Calculated properties

| Crystal | Symmetry | Case | experiment | Method | Result |
|---|---|---|---|---|---|
| MoOsTa2 | Fm-3m | - | - | r2SCAN | ρ 16.60 g/cm³; energy relative to the most stable decomposition products -93 meV atom⁻¹; cohesive energy 7.87 eV/atom; N(EF) 0.249 per eV per atom |
| thorium oxytelluride | P4/nmm | - | density = 9.72 g/cm³ (PbFCl type, X-ray density, X-ray diffraction) | r2SCAN+rVV10 | ρ 9.58 g/cm³; cohesive energy 6.84 eV/atom |
| KMnO2 | C2/m | - | - | r2SCAN+U | ρ 3.99 g/cm³ |
| BaIrKP2 | Cmcm | - | - | PBE | ρ 5.60 g/cm³; cohesive energy 4.02 eV/atom; N(EF) 0.25 per eV per atom |
| cesium dihydrogen arsenate | Fdd2 | - | CsH2AsO4 (I-42d): density = 3.53 g/cm³ (single crystal) | r2SCAN | ρ 3.55 g/cm³; energy relative to the most stable decomposition products -29 meV atom⁻¹; cohesive energy 3.92 eV/atom |
| BaFe4KP4 | Cmmm | - | - | r2SCAN | ρ 4.53 g/cm³; energy relative to the most stable decomposition products -8 meV atom⁻¹; cohesive energy 4.17 eV/atom; N(EF) 0.68 per eV per atom |
| B5Nb2 | C2/m | - | - | PBE | ρ 5.93 g/cm³; cohesive energy 7.11 eV/atom; N(EF) 0.11 per eV per atom |
| As4Sc3Ti | P4/mmm | - | - | r2SCAN | ρ 5.10 g/cm³; cohesive energy 4.95 eV/atom; N(EF) 0.333 per eV per atom |
| Na3Pb4Sn | I4122 | no spin | - | r2SCAN | ρ 7.48 g/cm³; cohesive energy 2.39 eV/atom; N(EF) 0.41 per eV per atom |
| potassium pentafluoromanganate(III) | P-1 | - | K2MnF5 (phase not stated): density = 2.985 g/cm³ (298 K) | PBEsol | ρ 2.94 g/cm³ |
| potassium diiodoargentate | I-42d | - | - | r2SCAN+rVV10 | ρ 4.49 g/cm³; cohesive energy 2.68 eV/atom |
| CsCuO | P4/mmm | - | - | r2SCAN | ρ 4.96 g/cm³; cohesive energy 3.42 eV/atom |
| Fe3Ta2V2 | P6/mmm | - | - | r2SCAN | ρ 11.09 g/cm³; energy relative to the most stable decomposition products 39 meV atom⁻¹; cohesive energy 5.71 eV/atom |
| O3-potassium chromium disulfide | - | - | - | r2SCAN | ρ 3.16 g/cm³; energy relative to the most stable decomposition products -59 meV atom⁻¹; cohesive energy 3.82 eV/atom |
| CaF2Hf3S6 | R-3m | - | - | r2SCAN+rVV10 | ρ 5.44 g/cm³; energy relative to the most stable decomposition products 49 meV atom⁻¹; cohesive energy 5.92 eV/atom |
| Co2Mn2Zn | P41212 | - | - | r2SCAN | ρ 7.64 g/cm³; cohesive energy 3.55 eV/atom; N(EF) 0.51 per eV per atom |
| copper(I) iodide | Pm | - | CuI (zincblende, F-43m): density = 5.686 g/cm³ (300 K, X-ray) | vdW-DF-cx | ρ 6.01 g/cm³; energy relative to the most stable decomposition products 58 meV atom⁻¹ |
| Y2PS | R-3m | - | - | r2SCAN | ρ 4.53 g/cm³; energy relative to the most stable decomposition products -5 meV atom⁻¹; cohesive energy 5.79 eV/atom; N(EF) 0.31 per eV per atom |
| IrOF4 | I4/m | - | - | r2SCAN+rVV10 | ρ 6.38 g/cm³; energy relative to the most stable decomposition products 25 meV atom⁻¹; cohesive energy 3.76 eV/atom |
| ilmenite-type lithium tantalate | R-3 | - | LiTaO3 (R3c): density = 7450 kg/m³ (single crystal, trigonal 3m) | r2SCAN | ρ 7.01 g/cm³; energy relative to the most stable decomposition products 53 meV atom⁻¹; cohesive energy 6.50 eV/atom |
| CoMnP | P4/nmm | - | - | r2SCAN+rVV10 | ρ 6.71 g/cm³; energy relative to the most stable decomposition products 48 meV atom⁻¹; cohesive energy 4.62 eV/atom; N(EF) 0.55 per eV per atom |
| AuNiY2 | Amm2 | - | - | r2SCAN | ρ 8.15 g/cm³; energy relative to the most stable decomposition products 26 meV atom⁻¹; cohesive energy 4.72 eV/atom; N(EF) 0.59 per eV per atom |
| AgLiPS3 | P-31m | - | - | r2SCAN+D4 | ρ 3.62 g/cm³; energy relative to the most stable decomposition products 13 meV atom⁻¹ |
| AuI2Li | I-42d | - | - | PBE | ρ 5.58 g/cm³; energy relative to the most stable decomposition products 79 meV atom⁻¹; cohesive energy 2.40 eV/atom |
| manganese molybdate | I41/a | - | MnMoO4 (α, C2/m): density = 4.05 g/cm³ (297 K, pycnometry) | r2SCAN | ρ 5.26 g/cm³; energy relative to the most stable decomposition products 52 meV atom⁻¹; cohesive energy 5.48 eV/atom |
| As3BiMn2Sr2 | Cm | - | - | r2SCAN | ρ 5.95 g/cm³; energy relative to the most stable decomposition products 33 meV atom⁻¹; cohesive energy 3.49 eV/atom; N(EF) 0.06 per eV per atom |
| Ba2MnO2P2Zn2 | I4/mmm | - | - | r2SCAN | ρ 5.54 g/cm³; energy relative to the most stable decomposition products 92 meV atom⁻¹; cohesive energy 4.07 eV/atom; N(EF) 0.06 per eV per atom |
| As2Au3Rb3 | R-3m | - | - | r2SCAN | ρ 6.81 g/cm³; cohesive energy 2.86 eV/atom |
| Sr3Tm2O6 | R3 | - | - | r2SCAN | ρ 6.49 g/cm³; energy relative to the most stable decomposition products 85 meV atom⁻¹ |
| KScTi2O6 | Pmc21 | - | - | r2SCAN | ρ 4.14 g/cm³; energy relative to the most stable decomposition products 87 meV atom⁻¹; cohesive energy 6.34 eV/atom |
| rhodium vanadate | Cmm2 | - | - | r2SCAN | ρ 5.90 g/cm³; energy relative to the most stable decomposition products 24 meV atom⁻¹; cohesive energy 5.41 eV/atom |
| HfZrNi6 | P63/mmc | - | - | PBEsol | ρ 10.31 g/cm³; N(EF) 0.18 per eV per atom |